Computed values

(001)-oriented C54 titanium digermanide surface, film 4.4 angstroms in thickness / PBE / work function Φ: 4.01 eV
(001)-oriented monoclinic FeTeS surface (P2_1/c), film 8.9 angstroms in thickness / PBE (remark: doubtful) / work function Φ: 4.61 eV
(001)-oriented tetragonal TaNb2C3 surface (I4/mmm), film 20.2 angstroms in thickness / PBEsol+SOC / work function Φ: 3.73 eV
(110)-oriented cubic VFeCoAl surface (F-43m), film 7.9 angstroms in thickness / LDA / work function Φ: 4.94 eV
(001)-oriented monoclinic MnFeGaAs surface (P2_1), film 9.4 angstroms in thickness / PBEsol (remark: doubtful) / work function Φ: 4.46 eV
Co (Fm-3m), (111) surface, 12.0 Å film / PBEsol / work function Φ: 5.14 eV; vs lab value: Co (fcc, Fm-3m): work function 5 eV
TiPt3, (111) film, about 9 Å thick, with Ni for the outermost Pt / rVV10 / work function Φ: 4.89 eV
(100)-oriented orthorhombic VTaO4 surface (Cmmm), film 6.6 angstroms in thickness / PBE / work function Φ: 4.49 eV